DFT results

Compound  Case  Functional  Remark  Quadrupole coupling C_Q of ¹¹⁵In [MHz]
amorphous InGaZnO<sub>4</sub> cooled from the melt at 270 K/ps  In atom (bonded to 6 O; 2.91 Å from the defect) at interstitial H (charge +1; as a hydroxyl; nearest metals Zn at 2.4 Å, In at 2.6 Å, Ga at 2.6 Å, In at 2.8 Å and In at 2.9 Å)  LAK on r²SCAN geometries  such values missed their lab check, which had only other elements; a learned potential made the glass  -160